Simulation summary

hexagonal Ru [No. 194], solute Ca atoms by RPBE on r2SCAN geometries (remark: the same calculation in r2SCAN missed its lab check on differences between solutes) -> Q_vac (equilibrium, from the most stable site) 3.94 eV
Cu [Fm-3m], dissolved Be by PBEsol on r2SCAN geometries (remark: the same calculation in r2SCAN missed its lab check on differences between solutes) -> Q_vac (equilibrium, from the most stable site) 1.87 eV
cubic Al [No. 225], solute Si atoms by RPBE on r2SCAN geometries (remark: the same calculation in r2SCAN missed its lab check on differences between solutes) -> Q_vac (equilibrium, from the most stable site) 1.03 eV
hexagonal Hf [No. 194], solute Be atoms by r2SCAN meta-GGA (remark: this method missed its lab check on differences between solutes) -> Q_vac (equilibrium, from the most stable site) 3.42 eV